r2SCAN meta-GGA run on Mg-Ag-Zn compound MgAg3Zn3 (P6_3/m), (0001) surface, 9.0 Å slab finished: work function φ = 4.48 eV